DFT results

| compound | case | functional | remark | workfunction [eV] |
|---|---|---|---|---|
| NbW2S5Se | sheet, -3% uniaxial strain along a shortest lattice vector | PBE | doubtful | 5.72 |
| SnCuO₂ | 2D sheet | PBEsol | doubtful | 5.14 |
| NbMoS4 | sheet, +1% biaxial strain in its plane | PBE | - | 6.03 |
| FeRhO₄ | 2D sheet | PBEsol | - | 7.04 |
| ZrVSe₂Te₂ | 2D sheet, biaxially strained in plane by +0.8% | PBEsol | doubtful | 4.90 |
| TaSe₂ | 2D sheet | PBE | - | 5.41 |
| SnSTe | sheet | HSE06 | doubtful: this k-mesh is coarse for a metal | 4.93 |
| SnSeTe | 2D sheet | PBEsol | doubtful | 5.09 |
| SbVTe₄ | 2D sheet | PBE | - | 5.04 |
| TiSSe | 2D sheet | HSE06 | doubtful: this k-mesh is coarse for a metal | 5.24 |
| HfTeS₂ | 2D sheet | LDA | - | 4.68 |
| HfTaTe₄ | 2D sheet | vdW-DF2 | - | 4.65 |
| Pt₂STe | 2D sheet, uniaxial Δa/a0 = -1%, with a the shortest lattice vector | LDA | doubtful | 4.80 |
| NbWS₄ | 2D sheet | PBE | - | 5.91 |
| MnSiS3 | sheet, on the lattice of ZnSiS3 | PBE | doubtful | 4.80 |
| TiSnS₄ | 2D sheet | PBE+SOC | - | 6.26 |